Calculated properties

When Ga on C's site in C [Fd-3m] (charge +1, spin 1, about C3v symmetry, nucleus: C with 4 C at 1.49 to 1.56 Å, 1.49 Å from the atom with the most spin, mean of 3 alike) is calculated with PBEsol on HSE06 geometries (remark: probably depends on the cell's size), the isotropic HFCC for ¹³C is -2.87 MHz, the dipolar ¹³C hyperfine coupling constant T (A∥ = a<sub>iso</sub> + 2T) is 0.99 MHz and the local spin population from Voronoi analysis is 0.013 electrons. When beryllium replacing silicon in 4H-silicon carbide (4H polytype, charge 0, spin 1, on the hexagonal site of Si, about Cs symmetry, nucleus: C with 1 Be at 1.85 Å and 3 Si at 1.86 to 1.88 Å, 3.14 Å from the atom with the most spin) is calculated with HSE06 hybrid DFT, the isotropic HFCC for ¹³C is 17.1 MHz, the dipolar ¹³C hyperfine coupling constant T (A∥ = a<sub>iso</sub> + 2T) is 9.39 MHz, the local spin population from Voronoi analysis is 0.215 electrons, the l = 0 projected spin population in the atom's PAW sphere is 0.009 electrons and the PAW-sphere p spin population of the atom is 0.126 electrons.